DFT results

At the DFT (r2SCAN) level, AlInZnS4 (I-4, #82) shows an electric field gradient Vzz at S of -8.69 ×10²¹ V/m², a η of the EFG at S of 0.54, a magnitude of CQ(S) of 14.6 MHz and a highest ν_NQR(S) of 7.64 MHz.

At the r2SCAN+U+rVV10 level, Fe3Tl6Cl14 (P1, #1) shows an atomic volume of 28.8 Å3/atom.

At the r2SCAN+rVV10 level, CrCuCs2Se4 (Fddd, #70) shows a magnetic moment on the copper atom of -0.13 μ_B, a magnetic moment on the chromium atom of 1.53 μ_B and a magnetic moment on the selenium atom of -0.08 μ_B.

At the DFT (r2SCAN) level, SnMgCaO4 (Imma, #74) shows a calculated Eg^dir (with SOC) of 3.43 eV.

At the r2SCAN+rVV10 level, LaAu2Bi (Fm-3m) shows a bulk elastic modulus of 87 GPa.

According to DFT (r2SCAN), InMgCa6 (I4/mmm, #139) has a spectral extent of optical hyperbolicity of 0.00 eV and an average interband ε₂ between 800 and 2500 nm of 29.

According to DFT (r2SCAN), RuHf6Sb2 (P-62m, #189) has a volume-normalized absorption cross section of a small nanosphere in water (400–700 nm) of 14 μm²/μm³ and a volume-normalized absorption cross section of a small nanosphere in water (700–1350 nm) of 4.8 μm²/μm³.

At the r2SCAN+U+rVV10 shifted to the HSE06 gap level, V3As2O9 (P4bm, #100) shows a static refractive index n(0) of 2.09, an ion-clamped dielectric constant of 4.37, a refractive index n (λ = 589 nm) of 2.14, a birefringence Δn at long wavelengths of 0.177, a Δn(589 nm) of 0.187 and a reciprocal dispersive power of 28.